With GGA-PBE, we obtain for the (110) surface of tetragonal SrC2 [I4/mmm] (8.7 Å film) a surface formation energy of 0.3 J/m2.

With GGA-PBE, we obtain for the (11-20) surface of GaAlPSb [R3m] (4.1 Å film) an IP of 5.2 eV.

With LDA, we obtain for PdNi [P-3m1, #164] (remark: doubtful: it includes the strain energy of another functional's geometry) a formation energy of 0.1 eV per atom.

Calculations on the Mg2CdZnO4(110) surface [P4mm, #99] (d_slab = 6.6 Å) with GGA-PBEsol yield a calculated lowest direct band-gap energy E_dir of 1.900 eV.

Calculations on Ge2Sb2S5 [Cm] with r2SCAN+rVV10 (remark: doubtful: it includes the strain energy of another functional's geometry) yield a formation energy of -0.3 eV per atom.

Calculations on a 2D slab of molybdenum disulfide with GGA-PBE yield a calculated widest band gap in the vicinity of the Fermi level of 1.814 eV and a calculated energy gap between occupied and unoccupied states of 1.814 eV.

With r²SCAN, we obtain for titanium pyrophosphate [P21, #4] a volume per atom of 13 Å³/atom.

Calculations on defect chalcopyrite zinc aluminum selenide with GGA-PBE yield a direction-averaged hole mass mh (harmonic mean) of 0.428 mₑ.